Calculations on BiInSbAsSeTe5 [Pm] with PBE+D3(BJ) yield a ΔE_mix vs. Pm Bi2SbAsSeTe5 and Pm In2SbAsSeTe5 of -0.599 meV atom⁻¹.